DFT results

[HSE06] an O vacancy near the interface of HfO2 on GaAs(110), 3.2 Å into the amorphous HfO2 from interface 1, the upper (110) face of GaAs against HfO2, at a site bonded to 4 Hf (remark: one site in one model; this method missed its lab check): isotropic Hf-177 hyperfine coupling of the atom with the most spin (charge state +1) = 97.6 MHz
[ωB97X-D3(BJ)] the transition state of the gas-phase protolysis ZrF4 + HN(CH3)2 → Zr(N(CH3)2)F3 + HF, singlet path: Zr-F distance (breaking bond) = 2.53 Å, Zr-F Mayer bond order (breaking bond) = 0.16, H-N distance (breaking bond) = 2.66 Å, H-N Mayer bond order (breaking bond) = 0.00, Zr-N distance (forming bond) = 2.02 Å, Zr-N Mayer bond order (forming bond) = 0.94
[HSE06] diamond cubic silicon, complex of Au on a lattice site and an interstitial Mn atom, charge -1, spin 5/2, about C3v symmetry, nucleus: Si with 3 Si at 2.33 to 2.39 Å, 1 Au at 2.43 Å and 1 Mn at 2.76 Å, 2.76 Å from the atom with the most spin, mean of 3 alike (remark: sensitive to the k-mesh; rough, as it's sensitive to the k-mesh; the isotropic part lacks core polarization): isotropic ²⁹Si hyperfine coupling a = -6.30 MHz, axial ²⁹Si hyperfine coupling b (A∥ = a + 2b) = -1.24 MHz
[r2SCAN+rVV10] amorphous Si3N4 with surface concentrations [F] = 4.3 nm⁻² and [NH] = 4.3 nm⁻², etch step (*N)2(*NH)SiF + HF(g) + NH3(g) → (*N)2SiF2···*NH2 + NH3(g) (HF adding across the Si-N back bond (to *NH), with NH3 as the proton's relay), initial d(Si–F) = 1.59 Å and d(Si–N) = 1.69, 1.80, 1.84 Å at the reacting Si, cell area 1.16 nm² (remark: one patch of a glass that a learned potential made; one site of one small amorphous model; other bonds change too; the surface is metastable, as it has a lower form): zero-point correction to the activation barrier (from the adsorbed state) = 0.01 eV, zero-point correction to the transition-state energy (relative to the separated reactants) = 0.18 eV